Computed values

Calculations on RbBiCdF6 in P-6 with r²SCAN yield a calculated energy gap of 4.95 eV. With r2SCAN+U, we obtain for Cs3NiO2(CO3) in P-1, no. 2 a calculated energy gap of 1.65 eV. With HSE, we obtain for PbSn2BrF5 in P4mm, no. 99 a calculated energy gap of 3.18 eV. With HSE, we obtain for LiCaSb in P6_3mc, no. 186 a calculated energy gap of 0.94 eV. Calculations on YMnO3 in R3, no. 146 with r2SCAN+U yield a calculated energy gap of 0.19 eV. Measurements on YMnO3 (hexagonal, P63cm) find an optical gap of 1.28 eV (single crystal, 298 K, absorption edge). Calculations on Li4BaBi2 in R-3m with HSE yield a calculated energy gap of 0.86 eV. With PBE0, we obtain for BaC4O4 in I4/mcm, no. 140 a calculated energy gap of 4.94 eV. Calculations on Mo5SiC4 in P-6m2 with r²SCAN yield a calculated energy gap of 0.00 eV. With HSE, we obtain for CsAl(CN2)2 in I4/mcm, no. 140 a calculated energy gap of 4.75 eV. Calculations on TiMo in Cmmm, no. 65 with r²SCAN yield a calculated energy gap of 0.00 eV. Calculations on KSnP in P6_3mc, no. 186 with DD-r2SCANH with spin-orbit coupling yield a calculated energy gap of 1.75 eV. Calculations on HfS2 in P63mc with r2SCAN+rVV10 yield a calculated energy gap of 1.42 eV. In the lab, HfS2 (phase not stated) shows a band gap of 2.0 eV (bulk). Calculations on PtThF6 in I4_1/a, no. 88 with HSE yield a calculated energy gap of 4.21 eV. With r2SCAN+U, we obtain for LiCoO2 in Pna2_1, no. 33 a calculated energy gap of 1.55 eV. With DD-r2SCANH with spin-orbit coupling, we obtain for LiScSe2 in R-3m a calculated energy gap of 2.14 eV. Calculations on Cs2TiSe3 in Cmcm, no. 63 with GGA-PBE yield a calculated energy gap of 0.91 eV. Calculations on GeHCl3 in Pnma, no. 62 with r2SCAN+rVV10 yield a calculated energy gap of 5.25 eV. With r²SCAN, we obtain for Li2MgTl in F-43m, no. 216 a calculated energy gap of 0.00 eV. With r2SCAN+U, we obtain for Fr2RbCoF6 in Fm-3m, no. 225 a calculated energy gap of 2.42 eV. With r²SCAN, we obtain for Gd5Rh3 in P6_3/mcm, no. 193 a calculated energy gap of 0.00 eV. With HSE, we obtain for KVB2O6 in Cm, no. 8 a calculated energy gap of 4.02 eV. With GGA-PBEsol, we obtain for RbAgO in I4/mmm, no. 139 a calculated energy gap of 1.48 eV. With r2SCAN+rVV10, we obtain for AcMoBO6 in P1, no. 1 a calculated energy gap of 4.18 eV. Calculations on NaLaHf2O6 in R3, no. 146 with HSE yield a calculated energy gap of 5.74 eV.